Calculated properties

* TaW₃S₇Te (P1), S-site Br (Br_{S}) (site 3 of 7), on 1 of 14 sublattice sites: HSE06+D3(BJ) density of states within about 0.4 eV of the Fermi level 0.150 states/eV per atom